rutile tin dioxide, Sb_{Sn}–Zn_{Sn} complex, charge 0, spin 1/2, about Cs symmetry, nucleus: Sn with 6 O at 2.00 to 2.13 Å, 2.13 Å from the atom with the most spin
functional: PBEsol on HSE06 geometries
remark: the isotropic part lacks core polarization
Fermi contact term of the ¹¹⁹Sn hyperfine interaction: 164 MHz
axial component b of the tin-119 hyperfine tensor (A∥ = A_iso + 2b): 3.57 MHz